crystal	symmetry	functional	average distance from the Sr site to its first coordination shell [angstrom]
Au2Sr4O	P21/m, no. 11	r2SCAN	2.353
Pt3NiSrS5O3	Cm, no. 8	r2SCAN	2.376